DFT-PBEsol run on W2FeB2 [P4/mbm], Al substituting for B, 1 in 12 finished: ΔE_sub = 3.07 eV
r2SCAN+rVV10 run on cubic MgScIrNi [F-43m], Au_Ir, 1 out of 8 finished: ΔE_sub = 0.29 eV
DFT-PBEsol run on rhombohedral HfPd4Al3 [R-3m], Nb_Hf, 1 out of 4 finished: ΔE_sub = 1.33 eV
SOGGA run on tetragonal MgZr3 [P4/mmm], Hf_Zr (next to 12 Zr), 1 out of 27 finished: ΔE_sub = -0.06 eV
DFT-HSE06 run on Nb5W4 [I4/mmm], Hf substituting for Nb (8-fold site), 1 in 15 finished: ΔE_sub = 0.51 eV
DFT-PBEsol run on orthorhombic CdZn3O4 [Pmn2_1], Mg_Cd, 1 out of 4 finished: ΔE_sub = -3.27 eV
DFT-HSE06 run on monoclinic Mo2Re2S5Te3 [Pm], O_S (site 4 of 5), 1 out of 10 (remark: doubtful: it includes the strain energy of another functional's geometry) finished: ΔE_sub = -0.59 eV
SevenNet-l3i5 (machine-learned potential) run on 3R-LaCuO2, Nb_Cu, 1 out of 8 finished: ΔE_sub = 1.98 eV
SevenNet-l3i5 (machine-learned potential) run on orthorhombic Cd2GeAs4 [Pnma], Al_Ge, 1 out of 4 finished: ΔE_sub = -0.52 eV
SevenNet-0 (machine-learned potential) run on monoclinic Nb6O [C2/m], C_O, 1 out of 4 finished: ΔE_sub = 1.01 eV
DFT-r2SCAN run on tetragonal In3O4 [I4_1/amd], Si_In (4-fold site), 1 out of 12 finished: ΔE_sub = -0.71 eV
DFT-HSE06 run on tetragonal LaRu2Ga2 [I4/mmm], Au_Ru, 1 out of 10 finished: ΔE_sub = -0.68 eV
DFT-HSE06 run on monoclinic In3PAsSb [Pm], Si_As (site 1 of 2), 1 out of 4 (remark: doubtful: it includes the strain energy of another functional's geometry) finished: ΔE_sub = 1.70 eV
DFT-r2SCAN run on tetragonal Hf4N5 [I4/m], C_N (4-fold site), 1 out of 20 finished: ΔE_sub = 2.59 eV
DFT-PBEsol run on La2Zn3Al6 [P31m], Hf substituting for La, 1 in 6 finished: ΔE_sub = 1.81 eV
MACE-MPA-0 (machine-learned potential) run on Ga4PAs2Sb [P3m1], Te substituting for Sb (site 1 of 2), 1 in 6 finished: ΔE_sub = -0.33 eV
DFT-r2SCAN run on trigonal Ti3Cr3CN5 [P3m1], B_N (site 1 of 5), 1 out of 20 (remark: not the ground state) finished: ΔE_sub = 2.67 eV
DFT-HSE06 run on hexagonal HfZr5N6 [P-6m2], Sc_Zr (site 1 of 3), 1 out of 20 (remark: doubtful) finished: ΔE_sub = -0.08 eV
r2SCAN+rVV10+SOC run on orthorhombic Ba2CuO3 [Immm], Hf_Cu, 1 out of 5 (remark: doubtful: it includes the strain energy of another functional's geometry) finished: ΔE_sub = -4.66 eV
DFT-HSE06 run on Na2ScAgF6 [R3], Cl substituting for F (4-fold site), 1 in 24 finished: ΔE_sub = 2.29 eV
DFT-r2SCAN run on monoclinic Cd5S3Se2 [C2], Ag_Cd (site 1 of 3), 1 out of 15 finished: ΔE_sub = 2.24 eV
r2SCAN+SOC run on trigonal TiV8Mo3 [P3m1], W_Mo (next to 3 Mo, 1 Ti and 12 V), 1 out of 9 finished: ΔE_sub = -0.10 eV
DFT-PBEsol run on wolframite-type magnesium molybdate, Pd_Mo, 1 out of 4 finished: ΔE_sub = 9.09 eV
PET-OMat-S (machine-learned potential) run on Ca2Pd3AuAl4 [P-4m2], Zr substituting for Ca, 1 in 8 finished: ΔE_sub = 0.69 eV